Computed values

Within HSE06, SnAuSb(001) surface (space group P2_13, #198) (thickness t = 13.3 Å) is found to have a workfunction of 4.42 eV.

Within PBEsol, Pd3Mo(11-20) surface (space group R-3m, #166) (thickness t = 8.2 Å) is found to have a workfunction of 4.68 eV.

The (11-20) surface of MgSn2As2 (space group R-3m) (4.0 Å film) was studied in PBEsol, where its workfunction equals 4.48 eV.

GaMnSi(101) surface (space group I4/mmm, #139) (thickness t = 8.7 Å) was studied in HSE06 (remark: doubtful), where its workfunction equals 4.11 eV.

Within r²SCAN, Cu8Fe(110) surface (space group I4/mmm, #139) (thickness t = 10.7 Å) (remark: not the ground state) is found to have a workfunction of 4.52 eV.

Within PBEsol, RhV(110) surface (space group P4/mmm, #123) (thickness t = 3.8 Å) is found to have a workfunction of 4.58 eV.

A gallium atom occupying a manganese lattice site in a sheet of Mn3VTe8 (1 out of 9) was studied in HSE06, where its workfunction equals 5.31 eV.

Within r²SCAN, Cd2Au4Ca(100) surface (space group I4/mmm, #139) (thickness t = 7.1 Å) is found to have a workfunction of 4.32 eV.